Computed values

| Compound | Symmetry | System | Method | Remark | Isotropic hyperfine constant a_iso of ¹³⁹La [MHz] | Anisotropic ¹³⁹La hyperfine coupling constant b (A∥ = a + 2b) [MHz] |
|---|---|---|---|---|---|---|
| baddeleyite (ZrO2) | - | complex of an O-site vacancy and La incorporated on the Zr sublattice, charge -2, spin 1/2, on the O site with 3 Zr at a mean 2.09 Å, about C1 symmetry, nucleus: La with 7 O at 2.26 to 3.16 Å, part of the defect, 3.57 Å from the atom with the most spin | DD-PBE0 on HSE06 geometries | hardly checked against measurements for such a metal; the isotropic part lacks core polarization | 5.43 | 5.63 |
| A-La2O3 | - | complex of an O-site vacancy and Zr incorporated on the La sublattice, charge 0, spin 1/2, on the O site with 4 La at a mean 2.39 Å, about Cs symmetry, nucleus: La with 7 O at 2.36 to 2.69 Å, 5.85 Å from the atom with the most spin | HSE06 | hardly checked against measurements for such a metal; this charge is never the stable one; the orbital term is left out, and may be large; the isotropic part lacks core polarization | 8.41 | 1.22 |
| Hf1 O4 Zr1 | Pc | complex of Si incorporated on the Hf sublattice and La incorporated on the Zr sublattice, polar orthorhombic phase, Hf and Zr in alternate (001) planes, charge 0, spin 1/2, about C1 symmetry, nucleus: La with 8 O at 2.31 to 2.72 Å, part of the defect, 4.41 Å from the atom with the most spin | r²SCAN on HSE06 geometries | a lower, rearranged state exists; the isotropic part lacks core polarization | -0.44 | 0.38 |